Simulation summary

| compound | system | method | remark | result |
|---|---|---|---|---|
| Se-doped NiSi(100)/Si(111) interface (Se on Si site) | areal density 1.3 × 10¹⁴ cm⁻² | DFT-r2SCAN | the contact is strongly strained; an idealized interface; this method failed its lab check | E(Si site, interior of Si) − E(main interface site) 1.41 eV; substitutional dopant energy in the sixth silicon atomic layer from the interface, referenced to the primary interface site 1.31 eV; solute energy relative to the main interface site (Si site, third atomic layer on the Si side) 0.56 eV; energy for Si-site substitution in the second atomic layer of Si with respect to the main interfacial site 0.29 eV; energy with respect to the main interfacial site when replacing Si in the first atomic layer of silicon 0.00 eV; energy for Si-site substitution in the NiSi interior with respect to the main interfacial site 1.12 eV |
| B in place of Si at the interface of Ti3SiC2(0001) on 4H-SiC(0001) | 3.05×10¹⁴ per cm² | DFT-HSE06 | a lone dopant may differ; an idealized interface; the same calculation in r2SCAN failed its lab check on Si and Ge | relative energy of the dopant on a bulk-like Si site in 4H-SiC, referenced to the main interface site 2.04 eV; energy relative to the main interface site for a dopant substituting for Si in the 3rd atomic layer of 4H-SiC 1.01 eV; energy of the impurity substituting for Si in the first atomic layer of 4H-SiC, relative to the main interface site 0.00 eV; energy for Si-site substitution in the Ti3SiC2 interior with respect to the main interfacial site 1.21 eV |
| Mo(110)/4H-SiC(0001) interface with Al on the Si site | areal density 1.22 × 10¹⁴ cm⁻² | DFT-r2SCAN | a lone dopant may differ; an idealized interface; this method failed its lab check on Si and Ge | relative energy of the dopant on a bulk-like Si site in 4H-SiC, referenced to the main interface site 1.01 eV; energy of the impurity substituting for Si in the fifth atomic layer of 4H-SiC, relative to the main interface site 0.62 eV; energy relative to the main interface site for a dopant substituting for Si in the 3rd atomic layer of 4H-SiC 0.00 eV; energy of the impurity substituting for Si in the first atomic layer of 4H-SiC, relative to the main interface site 0.18 eV |
| La in place of Ni at the interface of NiSi0.5Ge0.5(10-1) on Si0.5Ge0.5(111) | 1.88×10¹⁴ per cm² | DFT-r2SCAN | another sort of site lies lower; a lone dopant may differ; an idealized interface; this method failed its lab check | interface Ni-site substitution energy relative to the main interface site 0.37 eV; interface Ge-site substitution energy relative to the main interface site 0.03 eV; energy for Ni-site substitution in the second NiSi0.5Ge0.5 atomic layer with respect to the main interfacial site 0.00 eV; energy for Ni-site substitution in the NiSi0.5Ge0.5 interior with respect to the main interfacial site 3.36 eV; energy for Ge-site substitution in the NiSi0.5Ge0.5 interior with respect to the main interfacial site 2.66 eV |
| Ga- or In-site Mn at the In0.5Ga0.5P-on-GaAs(001) interface | areal density 1.56 × 10¹⁴ cm⁻² | DFT-r2SCAN | - | energy for Ga-site substitution in the GaAs interior with respect to the main interfacial site 0.20 eV; energy change on moving the impurity from the main interface site to the gallium site in the eighth atomic layer of GaAs 0.20 eV; energy with respect to the main interfacial site when substituting for gallium in the fourth atomic layer of GaAs 0.19 eV; energy for Ga-site substitution in the second GaAs atomic layer with respect to the main interfacial site 0.15 eV; energy of the In-site substitutional defect in the first atomic layer on the In0.5Ga0.5P side, relative to the primary interface site 0.17 eV; energy of the Ga-site substitutional defect in the first atomic layer on the In0.5Ga0.5P side, relative to the primary interface site 0.00 eV |
| Zn in place of Al, Ga or In at the interface of In0.5Al0.5As on In0.5Ga0.5As(001) | 1.44×10¹⁴ per cm² | DFT-r2SCAN | - | energy for Ga-site substitution in the second In0.5Ga0.5As atomic layer with respect to the main interfacial site 0.03 eV; energy for In-site substitution in the In0.5Al0.5As interior with respect to the main interfacial site 0.21 eV; energy for Al-site substitution in the In0.5Al0.5As interior with respect to the main interfacial site 0.15 eV |
| interstitial F at the SiO2/Si(001) interface, graded model | areal density 1.69 × 10¹⁴ cm⁻² | DFT-HSE06 | another sort of site lies lower; a nearly equal site gives another shift; energies inside the insulator are largely the cost of charging the slab; an idealized interface; this method failed its lab check | interstitial site energy in the bulk-like region of Si, referenced to the main interfacial site 1.43 eV; ΔE (interface interstitial minus main interface site) 0.00 eV; interface O-site substitution energy relative to the main interface site -0.31 eV |
| S substituting for Si at the Al(001)/Si(001) interface | areal density 1.69 × 10¹⁴ cm⁻² | DFT-r2SCAN | the contact is strongly strained; a lone dopant may differ; an idealized interface; this method failed its lab check | E(Si site, interior of Si) − E(main interface site) 2.51 eV; substitutional dopant energy in the sixth silicon atomic layer from the interface, referenced to the primary interface site 2.33 eV; solute energy relative to the main interface site (Si site, third atomic layer on the Si side) 1.78 eV; energy with respect to the main interfacial site when replacing Si in the first atomic layer of silicon 0.00 eV; energy for Al-site substitution in the second atomic layer of Al with respect to the main interfacial site 0.25 eV; E(Al site, interior of Al) − E(main interface site) 1.68 eV |
| Sn in place of Si at the interface of TiSi(001) on Si(111) | 1.95×10¹⁴ per cm² | DFT-HSE06 | the contact is strongly strained; an idealized interface; the same calculation in r2SCAN failed its lab check | E(Si site, interior of Si) − E(main interface site) 0.46 eV; solute energy relative to the main interface site (Si site, third atomic layer on the Si side) 0.39 eV; energy with respect to the main interfacial site when replacing Si in the first atomic layer of silicon 0.00 eV; energy for Si-site substitution in the TiSi interior with respect to the main interfacial site 1.08 eV |
| Al- or In-site Si at the In0.5Al0.5As-on-InP(001) interface | areal density 1.43 × 10¹⁴ cm⁻² | DFT-HSE06 | - | energy for In-site substitution in the InP interior with respect to the main interfacial site 0.06 eV; solute energy measured from the principal interface site (substitutional for In, third InP atomic plane) 0.00 eV; energy of the In-site substitutional defect in the first atomic layer on the InP side, relative to the primary interface site 0.08 eV; energy for In-site substitution in the In0.5Al0.5As interior with respect to the main interfacial site 0.22 eV |
| La in place of Ge or Si at the interface of SiO2 on Si0.75Ge0.25(001) | 1.66×10¹⁴ per cm² | DFT-HSE06 | energies inside the insulator are largely the cost of charging the slab; a lone dopant may differ; an idealized interface; this method failed its lab check | energy for Si-site substitution in the Si0.75Ge0.25 interior with respect to the main interfacial site 1.34 eV; energy of the Si-site substitutional defect in the first atomic layer on the Si0.75Ge0.25 side, relative to the primary interface site 0.00 eV; interface Si-site substitution energy relative to the main interface site 0.21 eV |
| S substituting for Ge or Si at the NiSi0.5Ge0.5(10-1)/Si0.5Ge0.5(111) interface | areal density 1.88 × 10¹⁴ cm⁻² | DFT-r2SCAN | another sort of site lies lower; an idealized interface; this method failed its lab check | interstitial energy in the Si0.5Ge0.5 interior with respect to the main interface site 2.53 eV; energy for Ge-site substitution in the Si0.5Ge0.5 interior with respect to the main interfacial site 2.93 eV; solute energy measured from the principal interface site (substitutional for Ge, third Si0.5Ge0.5 atomic plane) 2.24 eV; energy of the Ge-site substitutional defect in the first atomic layer on the Si0.5Ge0.5 side, relative to the primary interface site 1.76 eV; interface Si-site substitution energy relative to the main interface site 0.81 eV; energy of the Ge-site substitutional defect in the first atomic layer on the NiSi0.5Ge0.5 side, relative to the primary interface site 0.00 eV |